1. amorphous SiO2 with 4.1 OH per nm², band of the O-H stretch of hydrogen-bonded OH bonded to Hf and Si (one mode per cell) at the reacting site before the step O-H* + O-Hf(OH)3* → (O)2Hf(OH)2* + H2O (earlier: HfCl4 binds at O-H and loses Cl as HCl, then H2O replaces the grafted group's Cl with OH, releasing HCl (three times)), 1.5 nm² cell: r²SCAN+rVV10 (remark: such values missed their lab check in r2SCAN+rVV10; one small patch, and a learned potential made the glass; rough for a hydrogen-bonded group) anharmonic vibrational frequency in the Morse approximation 3265 cm^-1